Crystal; Space group; System; Functional; Workfunction [eV]
Sn3Ni20B6; Fm-3m, cubic; (100) surface plane, without spin polarization; DFT-r2SCAN; 4.72